Calculated properties

formula, symmetry, case, theory, remark, net magnetization [Bohr magnetons per atom]
B2 CoFe, Pm-3m, "(110) surface, 11.9 Å film", DFT-PBE, -, 2.26
MoCo2, Fd-3m, -, DFT-PBE, -, 0.61
CdI2-type FeBr2, P-3m1, "sheet, 1 layer", RPBE, -, 1.33
Ba2TiMnO6, P4/mmm, -, DFT-PBE, not the ground state, 0.30
CsVAs2Te7, C2, -, AM05, -, 0.18
ordered FeGe0.5Si0.5, P21, "(100) facet, 4.6 Å thin film", DFT (LDA), -, 1.01
NiFe, P-6m2, "(11-20) surface, 7.5 Å film", DFT-PBE, -, 1.70
CsMn2P2, I4/mmm, "(101) surface, 7.4 Å film", DFT-PBE, -, 0.98
GdTh2Fe9, R3m, -, PBEsol+U, -, 1.97
ordered VTa0.5Nb0.5O4, Pm, -, AM05+U, -, 0.32
FePd, P63/mmc, "(10-10) facet, 4.6 Å thin film", DFT-PBEsol, -, 1.64
BaCo2As2, I4/mmm, "(101) facet, 11.0 Å thin film", DFT-PBEsol, doubtful, 0.00
GdNiSi, P4/nmm, "(100) facet, 8.0 Å thin film", DFT-PBEsol, -, 2.43
CoNiB, Fmmm, -, vdW-DF-cx, -, 0.20
LiNbO3-type MnSnO3, -, -, DFT-PBE, not the ground state, 0.99
Ti4FeCo5Ga2, Amm2, -, DFT-r2SCAN, doubtful, 0.48